{"formula": "SrCa6Rh", "sg": "C2/c", "xc": "DFT-r2SCAN", "remark": "metallic, and in good metals electrons carry most of the heat", "bulk over shear modulus": 1.66, "longitudinal sound speed [km/s]": 3.70, "transverse sound speed [km/s]": 2.14, "mean sound speed [km/s]": 2.38, "Debye temperature [K]": 206, "minimum lattice thermal conductivity [W/(m K)]": 0.38}
{"formula": "GaIrHfMg", "sg": "F-43m", "xc": "DFT-r2SCAN", "bulk over shear modulus": 3.26, "longitudinal sound speed [km/s]": 4.19, "transverse sound speed [km/s]": 1.95, "mean sound speed [km/s]": 2.20, "Debye temperature [K]": 256, "minimum lattice thermal conductivity [W/(m K)]": 0.69}
{"formula": "Ca3Si2As4", "sg": "C2/c", "xc": "DFT-r2SCAN", "bulk over shear modulus": 1.42, "longitudinal sound speed [km/s]": 5.24, "transverse sound speed [km/s]": 3.15, "mean sound speed [km/s]": 3.49, "Debye temperature [K]": 360, "minimum lattice thermal conductivity [W/(m K)]": 0.77}
{"formula": "TaRuB", "sg": "Pmma", "xc": "DFT-r2SCAN", "remark": "metallic, and in good metals electrons carry most of the heat", "bulk over shear modulus": 1.98, "longitudinal sound speed [km/s]": 6.20, "transverse sound speed [km/s]": 3.40, "mean sound speed [km/s]": 3.79, "Debye temperature [K]": 492, "minimum lattice thermal conductivity [W/(m K)]": 1.4}
{"formula": "MoNb2TaTi", "sg": "P2_1/m", "xc": "DFT-r2SCAN", "remark": "metallic, and in good metals electrons carry most of the heat", "bulk over shear modulus": 2.96, "longitudinal sound speed [km/s]": 5.21, "transverse sound speed [km/s]": 2.51, "mean sound speed [km/s]": 2.82, "Debye temperature [K]": 325, "minimum lattice thermal conductivity [W/(m K)]": 0.85}
{"formula": "Ti2VRh9", "sg": "P4/mmm", "xc": "DFT-r2SCAN", "remark": "metallic, and in good metals electrons carry most of the heat", "bulk over shear modulus": 1.73, "longitudinal sound speed [km/s]": 6.54, "transverse sound speed [km/s]": 3.73, "mean sound speed [km/s]": 4.15, "Debye temperature [K]": 515, "minimum lattice thermal conductivity [W/(m K)]": 1.4}
{"formula": "C14H20N2O", "sg": "P-1", "xc": "r2SCAN+rVV10", "bulk over shear modulus": 2.16, "longitudinal sound speed [km/s]": 3.87, "transverse sound speed [km/s]": 2.07, "mean sound speed [km/s]": 2.31, "Debye temperature [K]": 349, "minimum lattice thermal conductivity [W/(m K)]": 1.1}
{"formula": "ternary skutterudite Ge3Ir2Se3", "sg": "R-3", "xc": "DFT-r2SCAN", "bulk over shear modulus": 1.56, "longitudinal sound speed [km/s]": 5.05, "transverse sound speed [km/s]": 2.97, "mean sound speed [km/s]": 3.29, "Debye temperature [K]": 361, "minimum lattice thermal conductivity [W/(m K)]": 0.83}
{"formula": "SnSc5Te5", "sg": "C2/m", "xc": "r2SCAN+rVV10", "remark": "metallic, and in good metals electrons carry most of the heat", "bulk over shear modulus": 1.53, "longitudinal sound speed [km/s]": 4.42, "transverse sound speed [km/s]": 2.61, "mean sound speed [km/s]": 2.89, "Debye temperature [K]": 287, "minimum lattice thermal conductivity [W/(m K)]": 0.59}
{"formula": "Tl2KCs3H6", "sg": "P-3m1", "xc": "r2SCAN+rVV10", "bulk over shear modulus": 1.33, "longitudinal sound speed [km/s]": 2.53, "transverse sound speed [km/s]": 1.55, "mean sound speed [km/s]": 1.71, "Debye temperature [K]": 175, "minimum lattice thermal conductivity [W/(m K)]": 0.37}
{"formula": "AgSn2SbSe4", "sg": "P2/m", "xc": "r2SCAN+rVV10", "remark": "metallic, and in good metals electrons carry most of the heat", "bulk over shear modulus": 2.62, "longitudinal sound speed [km/s]": 3.79, "transverse sound speed [km/s]": 1.91, "mean sound speed [km/s]": 2.14, "Debye temperature [K]": 218, "minimum lattice thermal conductivity [W/(m K)]": 0.50}
{"formula": "C18H21O6P", "sg": "P1", "xc": "r2SCAN+rVV10", "bulk over shear modulus": 2.15, "longitudinal sound speed [km/s]": 3.68, "transverse sound speed [km/s]": 1.97, "mean sound speed [km/s]": 2.20, "Debye temperature [K]": 312, "minimum lattice thermal conductivity [W/(m K)]": 0.96}
{"formula": "PdIr3Sc4", "sg": "P4/mmm", "xc": "DFT-r2SCAN", "remark": "metallic, and in good metals electrons carry most of the heat", "bulk over shear modulus": 3.39, "longitudinal sound speed [km/s]": 4.65, "transverse sound speed [km/s]": 2.14, "mean sound speed [km/s]": 2.41, "Debye temperature [K]": 280, "minimum lattice thermal conductivity [W/(m K)]": 0.76}
{"formula": "InTeI", "sg": "P2_1/c", "xc": "r2SCAN+rVV10", "bulk over shear modulus": 2.23, "longitudinal sound speed [km/s]": 2.16, "transverse sound speed [km/s]": 1.14, "mean sound speed [km/s]": 1.28, "Debye temperature [K]": 112, "minimum lattice thermal conductivity [W/(m K)]": 0.21}
{"formula": "ScMo2Al", "sg": "P4mm", "xc": "DFT-r2SCAN", "remark": "metallic, and in good metals electrons carry most of the heat", "bulk over shear modulus": 1.58, "longitudinal sound speed [km/s]": 6.35, "transverse sound speed [km/s]": 3.72, "mean sound speed [km/s]": 4.13, "Debye temperature [K]": 478, "minimum lattice thermal conductivity [W/(m K)]": 1.2}
{"formula": "ZnIr5Y2B2", "sg": "P4/mbm", "xc": "DFT-r2SCAN", "remark": "metallic, and in good metals electrons carry most of the heat", "bulk over shear modulus": 2.72, "longitudinal sound speed [km/s]": 4.68, "transverse sound speed [km/s]": 2.32, "mean sound speed [km/s]": 2.61, "Debye temperature [K]": 320, "minimum lattice thermal conductivity [W/(m K)]": 0.88}